With HSE06-D3//r2SCAN+rVV10, we obtain for SiCl4 on alpha-cristobalite SiO2(101) bearing 4.9 surface Si-H bonds per nm² (molecular adsorbate, areal density 0.61 nm⁻²) (remark: not checked against measurements) an adsorption energy (negative if bound) of -0.43 eV.